Compound & Space group & System & Theory & Remark & Result \\
\hline
c-silicon & - & defect pair of Li in an interstitial position and the vacancy, charge +1, spin 1, about C3v symmetry, nucleus: Si with 4 Si at 2.36 to 2.37 Å, 3.69 Å from the atom with the most spin, mean of 3 alike & DD-PBE0 on HSE06 geometries & - & atomic spin population (Voronoi partitioning) 0.035 electrons \\
α-cristobalite SiO2(101) with 4.9 single silanols per nm² & - & N atom (in C11H24N3Zr; bonded to H, 2 C and Zr; donating an H bond to O) of reacted ZrCp(NMe2)3 (turned into C11H24N3Zr (with H from the slab, on O)), coverage 0.61 per nm² & r2SCAN ΔSCF on r2SCAN+rVV10 geometries & not checked against measurements; other products may be lower & ΔE$_{B}$(N 1s) referenced to the mean of 3 N atoms bonded to 2 C and Zr in gas-phase CpZr(NMe2)3 2.57 eV; initial-state part of the N 1s shift (relative to N bonded to 2 C and Zr in gaseous ZrCp(NMe2)3, a mean over 3 such atoms) 2.46 eV; final-state (screening) part of the N 1s shift (relative to N bonded to 2 C and Zr in gaseous ZrCp(NMe2)3, a mean over 3 such atoms) 0.11 eV \\
ordered In$_{0.125}$Al$_{0.875}$N & Cm & In-site Na, alloy with ordered site occupancies & DD-RSH-CAM & a further charge may be stable & most positive stable charge state 4 e; lowest charge state that is stable -2 e \\
beta-silicon nitride & - & Si-site Tc, net magnetization 2 μB (q = +1), 1 μB (q = 0) & DD-r2SCAN & such values missed their lab check & classical (Franck-Condon) emission energy for radiative electron capture at charge +1 4.11 eV; vertical optical ionization energy, electron to the conduction band, initial charge state 0 5.35 eV; vertical emission energy for radiative capture of a hole by the defect in charge state 0 1.60 eV; vertical hole photoionization energy of the defect in charge state +1 2.84 eV \\
hydroxylated hexagonal La$_{2}$O$_{3}$(0001) surface with 10.0 OH/nm² & - & band of the antisymmetric La-O stretch of O bonded to Hf and three La (mixed with the Hf-O stretch of OH bonded to Hf and two La; skeletal bend at La bonded to eight O; one mode per cell) at the reacting site before the step O-HfCl3* + H2O → O-HfCl2(OH)* + HCl (earlier: HfCl4 binds at O-H and loses Cl as HCl), 1.2 nm² per periodic cell & PBEsol & not checked against measurements; one of several forms of this termination; rough, from few k-points & infrared intensity per cell, sum of the two in-plane polarizations 47 km/mol \\
PH$_{3}$ on the bare (11$\bar{2}$0) face of 4H-SiC & - & coverage 0.93 per nm², reacted: split into PH2 (on C) and H (on Si), 1 P-H bond opened & HSE06-D3//r2SCAN+rVV10 & the same calculation in r2SCAN+rVV10 missed its lab check; other products may be lower & energy change on reactive adsorption of the gas-phase molecule (negative if exothermic) -2.86 eV \\
gas-phase reaction Ru(C2H5)Cp(CO)2 + SiH(OSiH3)3 → RuH(C2H5)(CO)2 + Si(OSiH3)3(cyclo[CHCHCHCHCH]) & - & second reactant: a molecular model of a hydride; surface modeled: silica & PW6B95-D3(BJ)//ωB97X-D3(BJ) & not checked against measurements & activation enthalpy at 298 K relative to the separated reactants on the singlet surface 174.1 kJ/mol \\
rearranged bare C54-TiSi$_{2}$(001) carrying 11.5 adsorbed O per nm² & - & removal of one surface atom as SiO(g), 1.57 nm² slab cell & r2SCAN+rVV10 & not checked against measurements; a rebuilt layer, which a real surface needn't reach; an upper bound; r2SCAN+rVV10's magnetism here may be an artefact & minimum removal energy over the sites sampled, any ligands coming from the surface 4.55 eV \\
subsurface interstitial F under the Si-terminated ZrSi2(021) surface & - & axes c < a < b, the most weakly bound atom of an adsorbed layer of 4.9 F atoms/nm² (3 per cell), with the others left on the surface, most stable site 2.58 to 5.16 Å deep & rev-vdW-DF2 & - & h_F above the clean-surface top atomic plane -4.03 angstrom; shortest d(F–Si) 1.77 angstrom; shortest d(F–Zr) 2.19 angstrom; distance from F to its nearest F neighbor in the adlayer 4.82 angstrom; atoms-in-molecules (AIM) charge of fluorine -0.94 e \\
alpha-Al2O3 & R-3c & Sc on Al's site, charge -1, 1 unpaired electron, no free-carrier scattering, 1e20 defects/cm³, 300 K, relaxation-time approximation & r2SCAN + T-matrix and Boltzmann transport & this method missed its lab check on dopants that give free carriers; the defect's scattering is probably a little low; leaves out scattering by the defect's spin or reorientation & upper cutoff frequency for 50% of the cumulative phonon thermal conductivity 4.3 THz; mean free path below which phonons carry 50% of the heat 58 nm \\
the transition state of the gas-phase protolysis Ti(CH3)Cl3 + CH3CH(CH3)OH → Ti(CH3CH(CH3)O)(CH3)Cl2 + HCl & - & singlet path & ωB97X-D3(BJ) & - & d(Ti–Cl) of the breaking bond 2.77 angstrom; Mayer bond order for the Ti-Cl bond being cleaved 0.42; d(H–O) of the breaking bond 1.33 angstrom; Mayer bond order for the H-O bond being cleaved 0.27; interatomic distance R(Ti-O) of the incipient bond 1.87 angstrom; Mayer bond order of the incipient Ti···O bond 0.77 \\
hydroxylated bixbyite In2O3(111), with 3.4 bridging OH per nm² & - & surface O atom (bonded to In, and to Si of the adsorbate; 0.6 Å above the adsorbate-free surface's top heavy atom) beside the adsorbed product of the step O-H* + SiH2(NEt2)2 → O-SiH2(NEt2)* + HNEt2, coverage 0.56 per nm² & r2SCAN on r2SCAN+rVV10 geometries & the product may have lower forms & atoms-in-molecules (AIM) charge on O in the ground state -1.51 e; Bader charge on core-ionised O, counting the hole's positive charge -0.86 e \\
the aqueous cleavage of the Al-N bond of AlF2(H2O)-NHAl(OH)2(H2O) (a cluster model of AlN) by water & - & 3 further explicit waters, in pure water, hydrolysis & B3LYP-D4/C-PCM & this method missed its lab check; the metal has fewer neighbors than in many solids, so may react far more easily than its film; the metal may hold too few waters; ωB97M-V's barriers on metals are below measured ones; forms with a further bridge, which can be much lower, were left out & ΔG(lower → upper point) at T = 25 °C using the barrier-determining pair from ωB97M-V 44.4 kJ/mol \\
amorphous In-Ga-Zn oxide (In:Ga:Zn = 5:1:3) & - & O atom (bonded to 2 In and 2 Zn; 3.32 Å from the defect) at an O vacancy with one H 2.4 Å away (charge -1; as H on metal; the missing O was bonded to 2 In, 1 Ga and 1 Zn; the metals nearest to the vacant site are In at 1.5 Å, In at 1.8 Å, Zn at 2.6 Å, Ga at 2.9 Å and Zn at 3.7 Å) & LAK on r2SCAN geometries & such values missed their lab check; a learned potential made the glass; it may ionize in a larger cell; metals trap two of the electrons, and in HSE06 such forms are almost never as stable as charge +1 & ¹⁷O C_Q -2.13 MHz \\
Si–N bond scission in aqueous Si(CH$_{2}$SiH$_{3}$)(OH)$_{2}$-NHSiH$_{3}$, a molecular model of SiCN, by H2O with the aid of NH$_{3}$ & - & 3 additional explicit H₂O, etchant at 1 mol L⁻¹, associative reaction path & ωB97M-V/SMD//B3LYP-D4 & this method missed its lab check & ΔE$_{elec}$ of the reactant complex vs. separated reactants -47.4 kJ/mol; electronic energy change from the isolated reactants to the first TS (silicon–oxygen bond formation and hydrogen transfer) -5.3 kJ/mol; electronic energy ΔE of the first intermediate (an adduct) with the separated reactants as zero -28.0 kJ/mol; electronic energy change from the isolated reactants to transition state 2 (hydrogen transfer) 4.8 kJ/mol; relative electronic energy of the second intermediate (adduct, separated reactants set to zero) -36.1 kJ/mol; electronic energy of the silicon–nitrogen bond cleavage transition state (TS3) referenced to the infinitely separated reactants -33.5 kJ/mol \\
Al$_{3}$Ru$_{2}$ & I4/mmm & Ru-site Zr & r2SCAN & - & QTAIM atomic charge q(Zr) 1.12 e; μ(Zr) 0 μ_B; relaxation volume ΔV$_{rel}$ 12.0 Å3; closest Zr-Ru contact 2.61 angstrom; closest Zr-Al contact 2.76 angstrom \\
C in place of O with additional H near the interface of amorphous SiO$_{2}$ atop amorphous InGaZnO$_{4}$ in model 2 & - & a-InGaZnO$_{4}$ side of interface 2, d = 3.4 Å & r2SCAN & one site in one model; a metastable level in HSE06; the glass itself may hold the carrier; includes a wider rearrangement of the stack; the same calculation in HSE06 missed its lab check & ε(+2/+1) − E$_{VBM}$, a-InGaZnO$_{4}$ 1.21 eV \\
the second transition state in the aqueous cleavage of the Si-O bond of Si(CH3)2-O in the ring Si(CH3)2O(SiH2O)3 (a cluster model of a low-k organosilicate) by OH⁻ & - & 3 further explicit waters, etchant at 1 mol/L, associative path; at this point: Si-O breaks & B3LYP-D4/C-PCM & - & length of the Si–O bond to the leaving group 2.350 angstrom; magnitude of the imaginary wavenumber 110 1/cm \\
H at an interstitial site in amorphous In-Hf-Zn oxide (In:Hf:Zn = 3:1:2 at. ratio) & - & Fermi level at the conduction band minimum (CBM), statistics over 18 possible electron trap sites & HSE06 (relaxed in HSE06) & a learned potential made the glass; not checked against measurements & proportion of sites with equilibrium charge state +1 100 % \\
reactant complex of the gas-phase abstraction Sc(MeCp)3 + CH3 → Sc(cyclo[C(CH2)CHCHCHCH])(MeCp)2 + CH4 & - & doublet state & ωB97X-D3(BJ) & - & ΔS with respect to the free reactants at 298 K and 1 bar -119.5 J/(mol K); length of the additional Sc-C bond between the two reactants 2.23 angstrom; Mayer bond order of the extra scandium–carbon bond connecting the two reactant fragments 1.03; Hirshfeld fragment charge (first reactant) 0.31 e; net spin population on the first reactant fragment 0.99 \\
aqueous Si-O scission with HF as the etching species (Si(GeH$_{3}$)$_{3}$-OH cluster for SiGe) & - & 3 additional explicit H₂O, etchant at 1 mol L⁻¹, associative reaction path & PBE0-D3(BJ)/SMD//B3LYP-D4 & this method missed its lab check & Gibbs free energy of the reactant complex relative to the separated reactants at 25 °C 14.3 kJ/mol; Gibbs free energy change for forming the intermediate adduct from the separated reactants at 25 °C 60.3 kJ/mol; relative Gibbs energy of TS2 at 25 °C (Si-O cleavage and 2 H transfers, separated reactants set to zero) 63.6 kJ/mol; G$_{rel}$ of the product complex (25 °C, reference: infinitely separated reactants) 18.8 kJ/mol \\
zinc-blende SiGe & F-43m & B on Ge's site next to a vacancy of Ge, an ordered alloy, net spin 0 μB at charge -1 and 1 μB at charge -2, in a metastable form at charge -1 & DD-r2SCAN & the same atoms are lower as another defect; the spin is unsure; the pair isn't bound at some charges; such values missed their lab check & full width at half maximum of the emission band at 0 K for electron capture at charge -1 0.11 eV; emission bandwidth at 0 K for hole capture by a center of charge -2 0.13 eV \\
IrH(PF$_{3}$)$_{4}$* dissociation into IrH(PF$_{3}$)$_{3}$* and PF$_{3}$* on P-precovered Ir(111) (5.0 P/nm²) & - & slab cell with a surface area of 1.61 nm² & optB88-vdW//rev-vdW-DF2 & this method puts whole depositions too far uphill; the surface itself rearranges; the layer rearranges into a higher form than its reference, and a lower one may exist & reaction energy with each species adsorbed separately -1.20 eV \\
reaction HI* → H* + I* on Ru(0001) precovered with 1.3 PhEt per nm² & - & 1.59 nm² cell, PhEt: ethylbenzene & RPBE//rev-vdW-DF2 & not checked against measurements & reaction energy with each species adsorbed separately -2.19 eV \\
H adatom on F-precovered, Si-terminated Mo$_{3}$Si(110) (8.9 F/nm²) & - & slab cell with a surface area of 1.35 nm² & rev-vdW-DF2 & the surface itself rearranges & shortest adsorbate-to-substrate H–Mo bond distance 1.91 angstrom \\
magnesium oxide & Fm$\bar{3}$m & Mg-site Na, charge 0, spin 1/2, about Cs symmetry, nucleus: Na with 6 O at 2.17 to 2.23 Å, part of the defect, 2.23 Å from the atom with the most spin & PBEsol on HSE06 geometries & HSE06, which gave the structure, may spread the hole too far; its structure isn't quite that of the measured centre; the isotropic part lacks core polarization & ²³Na Fermi contact term -5.64 MHz; ²³Na dipolar hyperfine coupling T (A∥ = a$_{iso}$ + 2T) 1.94 MHz \\
amorphous indium gallium zinc oxide with an atomic ratio of In:Ga:Zn = 3:1:1 & - & Ga atom (bonded to 4 O; 3.30 Å from the defect) at an O vacancy (charge +2; the missing O was bonded to 1 In, 1 Ga and 1 Zn; nearest metals In at 2.1 Å, Ga at 2.1 Å, Zn at 2.4 Å, In at 3.2 Å and Ga at 3.3 Å) & HSE06 on r2SCAN geometries & such values missed their lab check; a learned potential made the glass & ⁷¹Ga NMR quadrupolar coupling parameter C_Q 15.1 MHz \\
a-Ga$_{2}$O$_{3}$ & - & Ga atom (bonded to 4 O; 3.27 Å from the defect) at an O vacancy holding two H (charge +2; as one H on metal and a hydroxyl; the missing O was bonded to 3 Ga; nearest metals Ga at 1.8 Å, Ga at 1.9 Å, Ga at 2.3 Å, Ga at 3.0 Å and Ga at 3.7 Å) & LAK on r2SCAN geometries & such values missed their lab check; a learned potential made the glass & ⁷¹Ga NMR quadrupolar coupling parameter C_Q 12.0 MHz \\
tetragonal hafnium oxide & - & Hf-site Ni & r2SCAN & - & number of unpaired electrons (q = +6) 2; number of unpaired electrons (q = +5) 1; number of unpaired electrons (q = +4) 0.0; number of unpaired electrons (q = -1) 3; number of unpaired electrons (q = -2) 2; number of unpaired electrons (q = -3) 1 \\
the aqueous cleavage of the Ga-O bond of Ga(OH)2(H2O)-OZn(OH)(H2O)2 (a cluster model of an oxide of In, Ga, Zn or Sn, such as IGZO or ITO) by oxalic acid & - & 3 further explicit waters, etchant at 1 mol/L, a path on which the metal first binds the new group & ωB97M-V/SMD//B3LYP-D4 & this method missed its lab check; includes the metal's uptake of water; the metal may hold too few waters; forms with a further bridge, which can be much lower, were left out & ΔE$_{elec}$ of the reactant complex vs. separated reactants -137.8 kJ/mol; electronic energy ΔE of intermediate 2 measured from the isolated reactants, with the bond retained and a new non-aqua ligand on the metal -174.0 kJ/mol; electronic energy of the third transition state (Ga–O bond breaking with hydrogen transfer) with respect to the isolated reactants -103.4 kJ/mol; electronic energy change from the isolated reactants to the product complex -146.7 kJ/mol \\
a-SiC:H with 42 at.% H (modeled as Si$_{40}$C$_{44}$H$_{60}$) & - & reaction Si-Si + HBr → Si-Br + H-Si of one molecule with one Si-Si bond, for cleavage of one typical 2.31 Å bond between the Si under attack (bound to 1 H, 2 C, 1 Si) and the departing Si (bound to 2 C, 2 Si, at 103°, 113° and 114° to that bond) & r2SCAN on r2SCAN+rVV10 geometries & barely checked against measurements; the glass is a bond-switching model; other bonds change too; probably about 0.2 eV too low, to judge by coupled cluster on molecules; the highest of 2 saddles & energy of the transition state with respect to the separated reactants (free molecule and glass) 2.09 eV; E$_{a}$ (from the molecule's lowest state next to the bond) 1.39 eV \\
nitrogen-vacancy–fluorine complex near the interface of SiO$_{2}$-capped polar GaN & - & 1.3 Å into the GaN from its (0001) gallium-face interface with SiO$_{2}$ (interface 1) & r2SCAN & one site in one model; a metastable level in HSE06; the same calculation in HSE06 missed its lab check & +2/+1 CTL relative to the GaN VBM 1.54 eV \\